## NaMgCuF6 (P312)
SevenNet-l3i5 (machine-learned potential) results
lowest zone-centre optic mode frequency (negative when imaginary): 124.7 cm-1

## PbSnCd2Ge2P2As2 (#1), (100) biaxial strain, ε_∥ = +1.6%, ε_⊥ = 0
DFT (r2SCAN) results
average nearest-neighbor distance: 2.544 angstrom
shortest P–neighbor distance in the first coordination shell: 2.433 angstrom
longest P–neighbour distance in the first coordination sphere: 2.737 angstrom